Calculated properties

Within r2SCAN+rVV10, Y2Bi4S9 [P-3c1] is found to have an average volume of yttrium atoms by Bader partitioning of 14.9 Å3, an average volume of bismuth atoms by Bader partitioning of 22.3 Å3 and an average volume of sulfur atoms by Bader partitioning of 30.9 Å3.
Within r2SCAN, tetragonal Sr2PdSn8 [P4/mmm] is found to have an average volume of strontium atoms by Bader partitioning of 18.7 Å3, an average volume of palladium atoms by Bader partitioning of 21.0 Å3 and an average volume of tin atoms by Bader partitioning of 29.7 Å3.